Calculated properties

Within r2SCAN with HSE06 band edges, La_Ga in rhombohedral IGZO (ZnInGaO₄) [#160] (under the most favourable growth conditions for the dopant, Δμ_La = -7.9 eV and Δμ_Ga = -3.76 eV relative to the elemental phases) (remark: not converged with the cell's size; not checked against measurements) is found to have a ΔEf(q = +2) with the Fermi energy at the VBM of 2.86 eV, a ΔEf(q = 0) with the Fermi energy at the VBM of 2.31 eV and a formation energy with the Fermi level at midgap of 2.31 eV.